* MoW2Ta (Fm-3m): EAM (force field) (remark: without LO-TO splitting) highest zone-center phonon 206 cm-1
* ZrTeHI (R3m): rVV10 (remark: without LO-TO splitting) highest zone-center phonon 881 cm-1
* Ni3PdFe (P-1): PBEsol (remark: without LO-TO splitting) highest zone-center phonon 300 cm-1
* Ta10Nb3 (P-1): PET-OMat-S (machine-learned potential) (remark: without LO-TO splitting) highest zone-center phonon 177 cm-1
* Ta2PtS6 (C2/m): rVV10 (remark: without LO-TO splitting) highest zone-center phonon 379 cm-1
* Ti2Zr3Mg (P4/mmm): PBEsol (remark: without LO-TO splitting) highest zone-center phonon 237 cm-1
* CoCu3 (P-6m2): r2SCAN (remark: without LO-TO splitting) highest zone-center phonon 268 cm-1
* Cu4Mg2Ca (I4/mcm): SevenNet-0 (machine-learned potential) (remark: without LO-TO splitting) highest zone-center phonon 275 cm-1
* Na3Sr3Sb2Bi (P-62m): PBEsol (remark: without LO-TO splitting) highest zone-center phonon 197 cm-1
* MnHf3N (Cmcm): PET-OMat-S (machine-learned potential) (remark: without LO-TO splitting) highest zone-center phonon 509 cm-1
* Mg2SeI2 (P-3m1): rVV10 (remark: without LO-TO splitting) highest zone-center phonon 296 cm-1
* GaMgSrGe2 (I-4m2): PET-MAD-S 1.6 (machine-learned potential) (remark: without LO-TO splitting) highest zone-center phonon 264 cm-1